Simulation summary

Calculations on a Si dangling bond (backed by three C) near the interface of SiO2 on 4H-SiC(11-20) (0.8 Å into the 4H-SiC from interface 1, total charge +1, reaction: Si-H + H in a bond of the channel → bare Si + H2) with HSE06 (remark: one path at one site in one model; the bonds that change differ from those named; the H2 is bound to the site; may include a change elsewhere in the stack; this method missed its lab check) yield an energy of the initial state relative to the neutral dangling bond alone, H2 in the gas and a hole at the valence edge of 4H-SiC of -2.02 eV, an energy of the transition state relative to the neutral dangling bond alone, H2 in the gas and a hole at the valence edge of 4H-SiC of -0.95 eV and an energy of the final state relative to the neutral dangling bond alone, H2 in the gas and a hole at the valence edge of 4H-SiC of -1.79 eV.